Computed values

compound  system  method  remark  free energy of adsorption with harmonic vibrational contributions at 200 °C and 10 Pa [eV]  free energy of adsorption with harmonic vibrational contributions at 300 °C and 10 Pa [eV]  free energy of adsorption with harmonic vibrational contributions at 400 °C and 10 Pa [eV]
Rh(CH2CHCHCH2)Cp adsorbed on Rh(211)  -  r2SCAN+rVV10//rev-vdW-DF2  the same calculation in rev-vdW-DF2 missed its lab check on binding energies; the slab's lower magnetic state isn't used  -3.11  -2.83  -2.55
SiBr(CH3)3 adsorbed on Mo(110)  -  optB88-vdW//rev-vdW-DF2  the same calculation in rev-vdW-DF2 missed its lab check on binding energies  0.32  0.56  0.79
TaI4 adsorbed on the N termination of epsilon-TaN(10-11)  -  RPBE//rev-vdW-DF2  the same calculation in rev-vdW-DF2 missed its lab check on binding energies; some starts fell apart, so it may be short-lived  -1.90  -1.61  -1.32
RuH2(PF3)4 adsorbed on the Ru (0001) facet  -  r2SCAN+rVV10//rev-vdW-DF2  the same calculation in rev-vdW-DF2 missed its lab check on binding energies; an adsorbed state has a lower form, perhaps behind a barrier; some starts fell apart, so it may be short-lived  0.35  0.63  0.92
MoOBr3* on Si-terminated t-MoSi2(112)  -  RPBE//rev-vdW-DF2  the same calculation in rev-vdW-DF2 missed its lab check on binding energies; some starts fell apart, so it may be short-lived  -0.42  -0.11  0.20
C2H2 adsorbed on Al/Sc-terminated Al3Sc(111)  -  RPBE//rev-vdW-DF2  the same calculation in rev-vdW-DF2 missed its lab check on binding energies  -0.48  -0.22  0.03
SiH3Br adsorbed on Si-terminated C54-TiSi2(111)  -  optB88-vdW//rev-vdW-DF2  the same calculation in rev-vdW-DF2 missed its lab check on binding energies; a pose with a barely broken bond is lower; some starts fell apart, so it may be short-lived  0.72  0.94  1.15
cyclo[CH2CH2CH2CHCH] adsorbed on Ni/Si-terminated NiSi(010) (axes b < a < c)  -  optB88-vdW//rev-vdW-DF2  the same calculation in rev-vdW-DF2 missed its lab check on binding energies  -0.55  -0.26  0.02
Al(CH3)2F* on Al/Co-terminated CoAl(110)  -  rev-vdW-DF2  this method missed its lab check on binding energies; some starts fell apart, so it may be short-lived  0.07  0.33  0.60
c-CH(CH3)CH2CH2CH2CH2/Ir(111)  -  optB88-vdW//rev-vdW-DF2  the same calculation in rev-vdW-DF2 missed its lab check on binding energies  0.33  0.59  0.84
WOI adsorbed on the W (110) facet  -  rev-vdW-DF2  this method missed its lab check on binding energies  -5.41  -5.10  -4.80
CH3N(CH3)CH2C(CH3)O adsorbed on the Ni (111) facet  -  optB88-vdW//rev-vdW-DF2  the same calculation in rev-vdW-DF2 missed its lab check on binding energies  -0.10  0.23  0.55
Al(hfac)I2 adsorbed on Al-terminated θ-CuAl2(001)  hfac: hexafluoroacetylacetonate  rev-vdW-DF2  this method missed its lab check on binding energies; an adsorbate has partly split; some starts fell apart, so it may be short-lived  -1.51  -1.20  -0.90
SiH3CH3 adsorbed on Si/Ti-terminated Ti5Si3(0001)  -  rev-vdW-DF2  this method missed its lab check on binding energies; the program warned about an electronic state  -1.24  -0.98  -0.72
CH3NCH2 adsorbed on the Co (0001) facet  -  r2SCAN+rVV10//rev-vdW-DF2  the same calculation in rev-vdW-DF2 missed its lab check on binding energies  -0.36  -0.09  0.18
SiBr3CH3 adsorbed on Si-terminated Mo3Si(110)  -  r2SCAN+rVV10//rev-vdW-DF2  the same calculation in rev-vdW-DF2 missed its lab check on binding energies; an adsorbed state has a lower form, perhaps behind a barrier  0.60  0.86  1.11
CH2NH* on Co/Si-terminated CoSi(100)  -  RPBE//rev-vdW-DF2  the same calculation in rev-vdW-DF2 missed its lab check on binding energies  0.15  0.42  0.69
HF adsorbate on Mo5Si3(110), Si-terminated  -  optB88-vdW//rev-vdW-DF2  the same calculation in rev-vdW-DF2 missed its lab check on binding energies  0.69  0.87  1.05
CH4* on Si-terminated IrSi(011) (setting with b < a < c)  -  r2SCAN+rVV10//rev-vdW-DF2  the same calculation in rev-vdW-DF2 missed its lab check on binding energies  0.61  0.76  0.91
Si2Cl6 adsorbed on Si-terminated ZrSi2(021) (axes c < a < b)  -  optB88-vdW//rev-vdW-DF2  the same calculation in rev-vdW-DF2 missed its lab check on binding energies  0.62  0.88  1.13
Al(CH3)3* on Al/Ni-terminated NiAl(110)  -  r2SCAN+rVV10//rev-vdW-DF2  the same calculation in rev-vdW-DF2 missed its lab check on binding energies  0.26  0.53  0.80
SiBr4 adsorbate on TaSi2(10-12), Si-terminated  -  rev-vdW-DF2  this method missed its lab check on binding energies  0.76  1.01  1.26
Al(CH3)2F adsorbed on Al/Ir-terminated IrAl(110)  -  optB88-vdW//rev-vdW-DF2  the same calculation in rev-vdW-DF2 missed its lab check on binding energies  -0.55  -0.26  0.03
CH3F adsorbate on Al3Ta(110), Al-terminated  -  r2SCAN+rVV10//rev-vdW-DF2  the same calculation in rev-vdW-DF2 missed its lab check on binding energies  0.71  0.91  1.10
SiH3OC(CH3)(CHC(CH3)(O)) adsorbed on Co/Si-terminated CoSi2(110)  -  r2SCAN+rVV10//rev-vdW-DF2  the same calculation in rev-vdW-DF2 missed its lab check on binding energies; a lower, chelated state may have been missed; some starts fell apart, so it may be short-lived  -0.54  -0.23  0.08